Calculated properties

compound	symmetry	method	elastic stiffness coefficient c44 [GPa]	VRH Poisson's ratio	longitudinal wave speed cL in a polycrystal [km/s]	transverse elastic wave velocity in the polycrystal [km/s]	ΘD (elastic) [K]
B2 MgAu	Pm-3m, no. 221	DFT (PBEsol)	59.05	0.341	3.612	1.776	229.9